glassy InGaZnO4, O atom (neighbours Ga at 1.89 Å (which has 4 O), Ga at 1.90 Å (4 O), In at 2.28 Å (6 O)), quenched, defect-free, sample ID 5 by LAK ΔSCF on r²SCAN geometries (remark: not checked against measurements; a learned potential made the glass) → O 1s binding energy relative to the average for oxygen in the defect-free film 0.22 eV
hydroxylated (0001) surface of α-quartz SiO2 (geminal silanols, 9.7 OH/nm²), ordered monolayer of the silanetriol C8H20O3Si (O-H* + R-Si(OH)3 → O-Si(OH)2R* + H2O, R = octyl), 3.25 molecules/nm², 2 per cell by rev-vdW-DF2 (remark: this kind of calculation missed its lab check; such changes were mostly too negative; the silanes aren't cross-linked) → vacuum level shift ΔE_vac on coating, excluding band bending -0.40 eV